Calculated properties

Hg11TcTe4S8 in P1 | r2SCAN+rVV10 | magnetization M: 0.00 μB/atom
MgZnGa2Al2Te2Se6 in P-3m1 | r2SCAN+rVV10 | magnetization M: 0.00 μB/atom
(01-11) diindium selenide surface in P-3m1 | r2SCAN+rVV10 | surface energy per unit area: 0.39 J/m2
Mg5Zn7O12 in Pm | DD-r2SCANH with spin-orbit coupling | calculated band gap Eg: 5.01 eV
Hf2Pb2N in P-3m1 | r2SCAN meta-GGA | volume: 21.6 A^3/atom
Mn7Si12 in I4122 | r2SCAN meta-GGA | volume: 11.8 A^3/atom
Y3Si6N11 in P4bm | r2SCAN+U ΔSCF, scaled to measurement | predicted lowest Ce³⁺ 4f → 5d excitation energy: 2.43 eV
(010) Mg3WN4 surface in Pm | band alignment in G0W0 (on r2SCAN's bands) (remark: a learned potential puts a cut that couldn't be used 0.30 J/m² lower) | G0W0 ionization potential of the most stable surface: 6.62 eV | G0W0 electron affinity: 1.85 eV
TaNi2Ru in Cmcm | DFT (PBEsol) | formation enthalpy: -0.34 eV atom⁻¹
NaCu2Si2 in I4/mmm | r2SCAN meta-GGA | magnetization M: 0.00 μB/atom
ditin trioxide in R-3 | the study of doping limits (r2SCAN+rVV10, against HSE06's band edges) | E_pin(p-type) − E_VBM: 0.37 eV
Ga2AlGe3As3O18 in P312 | r2SCAN meta-GGA | volume: 9.3 A^3/atom
LiCuZnGeS4 in I-4 | r2SCAN meta-GGA | formation enthalpy: -0.80 eV atom⁻¹
ScAl2 in Cmmm, no spin | r2SCAN meta-GGA | formation enthalpy: -0.46 eV atom⁻¹ [expt.: ScAl2 (Fd-3m): formation enthalpy = -141.6 kJ/mol (reaction calorimetry)]
Cu2WTe4 in I-42m | rev-vdW-DF2 | magnetization M: 0.00 μB/atom
Dy2Mo3O12 in P-42_1m | HSE06 hybrid DFT (remark: 4f levels left out) | calculated minimum direct band gap: 5.04 eV
SbO(PO4) in P4/n | r2SCAN+rVV10 | bulk modulus B0: 131 GPa
Mn2Co5Si12 in I4/mmm | r2SCAN meta-GGA | volumetric mass density: 5.25 g/cm3 | E_hull (compound itself excluded from the hull): 42 meV per atom | crystal binding energy relative to isolated atoms: 4.88 eV atom⁻¹ | density of states at the Fermi level: 0.33 per eV per atom
Nb6AgBi in P4/nmm | r2SCAN meta-GGA | shear modulus μ: 26 GPa | E: 72 GPa
Sc3ZrC2 in R-3m | r2SCAN meta-GGA | bulk modulus B0: 99 GPa
InBAs2 in I-42d | HSE06 hybrid DFT | calculated minimum direct band gap: 1.33 eV | calculated E_gap with SO coupling: 1.21 eV
CaY2ScAl3HfO12 in Ibca | HSE06 hybrid DFT | calculated band gap Eg: 6.19 eV
LaIr2Ge2 in P4/nmm, (103) surface | r2SCAN meta-GGA | work function: 4.08 eV
Cr3H3SiCO6 in P-3 | r2SCAN+U+rVV10 | exfoliation energy normalised by in-plane area: 7.7 meV/Å^2
B2 YZn in Pm-3m | r2SCAN meta-GGA | magnetization M: 0.00 μB/atom
(10-11) LaFe3Pt2 surface in P6/mmm | r2SCAN meta-GGA | surface energy per unit area: 1.63 J/m2
Pt3Ti2Ta2O12 in Pn-3 | r2SCAN meta-GGA | magnetization M: 0.00 μB/atom
CuInZrSe2S in Cmcm, elements: metals | r2SCAN+rVV10 | lowest antisite pair formation energy: 2.07 eV
GdAg8Cd3InSn3Te12S4 in Pm | r2SCAN+rVV10 | formation enthalpy: -0.35 eV atom⁻¹
VTe4 in P4/mcc | r2SCAN+rVV10 | effective mass of electrons: 0.48 m₀
TiTaVCo3Ge2Bi in Cm | r2SCAN meta-GGA | shear modulus μ: 88 GPa | E: 225 GPa
GaSb3O6 in P-1 | r2SCAN meta-GGA | volume: 16.9 A^3/atom